Computed values

| Formula | Space group | System | Method | Remark | Result | experiment |
|---|---|---|---|---|---|---|
| orthorhombic Cd3 Ni2 Sc2 | Cmmm | - | linear response in r2SCAN | - | electron-phonon mass enhancement parameter λ 0.37 | - |
| tetragonal Ag2 As1 Cu1 S4 | I4̄ | - | r2SCAN | - | net magnetic moment μ 0.00 μB per atom | - |
| orthorhombic Al1 As1 Se1 Zn1 | Pmm2 | - | HSE06 | - | calculated min. direct gap 1.85 eV; calculated density 4.43 g/cm^3 | - |
| Ni2Pd3 | C2/c | - | Meep, on r2SCAN | - | extinction ratio of the wire-grid polariser at a wavelength of 193 nm 8.5 dB; optical transmission through the wire-grid polarizer (WGP) at 193 nm 22 % | - |
| monoclinic Ba2 O9 V3 | P2₁ | - | r2SCAN+U | - | energy release (−ΔE) for reaction with water ice 0.39 eV per molecule | - |
| hexagonal C1 Cr2 Ga1 | P6₃/mmc | - | r2SCAN | - | r²SCAN fraction of the positive part of CTE(300 K) compensated by modes with γi < 0 0.00 %; αV/3 at 300 K (r2SCAN, full QHA) 10.5 ppm/°C | - |
| tetragonal Ba3 O7 Ta2 | I4/mmm | - | Boltzmann equation in r2SCAN | - | Wigner coherence term as a fraction of the total lattice thermal conductivity at 300 K (r2SCAN, Boltzmann transport) 2.73 %; average frequency-normalised phonon broadening at 300 K at the r2SCAN level 1.4 % | - |
| orthorhombic Hf2 Ir1 N1 Zr1 | Cmcm | - | the Boltzmann equation for a metal (r2SCAN, scaled by Ziman's formula, with PBEsol's spin-orbit correction) | - | ρph(77 K) from Ziman's formula (r2SCAN, with any SOC correction) 7.80 micro-ohm cm | - |
| V8O | P42/mnm | - | r2SCAN | - | phonon mean-free-path at a normalised accumulated thermal conductivity of 0.5 at 300 K (Peierls–Boltzmann equation, r²SCAN) 58.9 nm; four-phonon scattering fraction for heat-carrying modes at 300 K from the Boltzmann transport equation with r2SCAN 4.8 % | - |
| GSO (Gd₂SiO₅) | - | - | HSE06, on the structure from r2SCAN | - | high-frequency dielectric constant ε∞ 3.47 | - |
| NiAsSe | P213 | - | r2SCAN | - | calculated band-gap energy 0.00 eV | - |
| Sr7In3N2 | Cmmm | - | r2SCAN | - | calculated density 4.55 g/cm^3; E_hull (compound itself excluded from the hull) 19 meV atom⁻¹; atomisation energy per atom 3.08 eV atom⁻¹; density of states at the Fermi energy 0.50 per eV per atom | - |
| orthorhombic Au4 Cd5 Cs2 | Fmmm | (010) surface plane | r2SCAN | - | work function Φ 2.32 eV | - |
| MgAs4 | P41212 | - | r2SCAN | - | net magnetic moment μ 0.00 μB per atom | - |
| rhombohedral Ba3 Mn2 O8 | R3̄m | - | r2SCAN+U | without scattering by spins | r2SCAN+U phonon thermal conductivity in the a direction at 300 K from Boltzmann transport theory 0.93 W/m·K; lattice thermal conductivity along the b axis at 300 K (BTE, r2SCAN+U) 0.93 W/m·K; phonon thermal conductivity in the c direction at 300 K from the BTE with r2SCAN+U force constants 1.10 W/m·K; largest principal value of the r2SCAN+U BTE lattice thermal conductivity tensor at 300 K 1.10 W/m·K; orientation-averaged κph at 300 K with all elements monoisotopic (Boltzmann transport, r2SCAN with a Hubbard U correction) 0.98 W/m·K | - |
| orthorhombic Fe1 Mn2 Sn3 | Cmmm | - | r2SCAN+DMFT at 600 K with a fixed double counting | - | DMFT-calculated visible light transmission (VLT) through a 10 nm metal layer 22 %; PM-phase bandgap Eg in the DMFT calculation of optical spectra 0.0 eV; DMFT optical conductivity integrated up to 0.5 eV, normalized to the band-structure value 56 %; optical absorption coefficient α at λ = 5000 nm (DMFT) 19.8 per μm; DMFT reflectance at 5000 nm 77 %; DMFT solar absorptance of a flat surface 44.8 % | - |
| hexagonal Fe1 Ga2 Zr6 | P6̄2m | - | r2SCAN+DMFT at 600 K with a fixed double counting, paramagnetic, with an assumed rate for phonons | with mostly assumed scattering | dc resistivity ρ at T = 600 K (DMFT) 50 micro-ohm cm; thermopower at 600 K from DMFT -18.1 μV/K | - |
| monoclinic Pb5 Te6 | C2/m | - | the Boltzmann equation for a metal (on r2SCAN's electron-phonon coupling, with PBEsol's spin-orbit correction) | - | electron mean free path λ at 300 K (r2SCAN, with any SOC correction) 1.3 nm; r2SCAN electron-phonon resistivity at 300 K, SOC-corrected where applicable 264.38 micro-ohm cm; ρ(300 K) for 8 nm × 8 nm wire (r2SCAN, SOC-corrected where applicable) 289.3 micro-ohm cm; τ_Drude(300 K) 3.9 fs; ratio of worst-direction to best-direction resistivity in r2SCAN, after any SOC correction 1.30; ρph(300 K) along the best-conducting direction (r2SCAN, SOC-corrected where applicable) 233.75 micro-ohm cm | - |
| orthorhombic La4 Pt1 Se3 | Cmmm | - | r2SCAN+rVV10 | - | net magnetic moment μ 0.00 μB per atom | - |
| monoclinic Sc3 Se2 Te2 | C2/m | - | r2SCAN+rVV10 | - | average volume per atom 25.0 Å³/atom | - |
| monoclinic Fe1 La1 O6 Sn1 Sr1 | Pc | - | r2SCAN+U | - | maximum longitudinal piezoelectric strain coefficient 1.9 pC/N; highest longitudinal piezoelectric stress constant 0.40 C/m2; maximum effective transverse piezoelectric coefficient e31,f 0.32 C/m2; hydrostatic charge constant (dh) 0.8 pC/N; largest shear component of the piezoelectric tensor dij 2.8 pC/N | - |
| trigonal Cl6 Hf1 Mg1 | P3̄1c | - | r2SCAN+U+rVV10 | - | formation energy -2.12 eV atom⁻¹ | - |
| hexagonal Be2 Mn1 | P6₃/mmc | - | r2SCAN, for the best-conducting or the mean polarisation | above a zero of ε1 at 0.17 eV that is too damped to count | first plasmon energy Ep (best-conducting or mean polarisation) 20.55 eV | - |
| L12 Pt₃Al | - | - | r2SCAN | - | net magnetic moment μ 0.00 μB per atom | - |
| monoclinic C6 Ta5 Zr1 | C2/m | - | r2SCAN | - | intermediate-to-maximum principal plasma frequency ratio 0.99; solar absorptance of a flat surface 34 %; visible light transmission (VLT) at 10 nm film thickness 52 %; −ε1/ε2 at 633 nm 0.98; optical reflectivity at a wavelength of 633 nm 65 %; reflectance difference between polarizations at 633 nm 1 points | - |
| tetragonal Ge4 Hf4 Sc1 Ta1 | P4/m | - | r2SCAN, intrinsic part, bands filled at 300 K | without its moments | r2SCAN spin Hall conductivity with spin polarization parallel to the spin current 147 ħ/e S/cm; r2SCAN SHC -616 ħ/e S/cm | - |
| rhodochrosite (MnCO₃) | - | - | r2SCAN | - | net magnetic moment μ 0.00 μB per atom | - |
| Fe3Pt13 | Amm2 | - | r2SCAN | - | formation energy -0.15 eV atom⁻¹ | - |
| cubic Ir4 Na1 Sb12 | Im3̄ | (110) surface plane | r2SCAN | - | specific surface energy 0.93 J m-2 | - |
| cubic C1 Ti1 | Pm3̄m | - | r2SCAN | - | formation energy 0.29 eV atom⁻¹ | C1 Ti1 (Fm-3m): formation enthalpy -183.7 kJ/mol (298 K, composition close to stoichiometric) |
| chalcopyrite AgAlTe₂ | - | - | r2SCAN+rVV10 | - | frequency of the lowest Γ-point optical mode 29 1/cm; highest optical phonon frequency for q → 0 including the nonanalytic term 332 1/cm; average frequency of the IR-active modes 173 1/cm | - |
| tetragonal Rb1 Sn2 Tl2 | I4/mmm | - | r2SCAN+rVV10 | - | average volume per atom 33.2 Å³/atom | - |